DFT results

When a vanadium substitutional on zirconium in Zr₂CrB₂ (space group P4/mbm, no. 127) (1 of 12 replaced) is calculated with DFT-PBE (remark: not the ground state; doubtful), the net μ_spin per cell is 3.861 μB.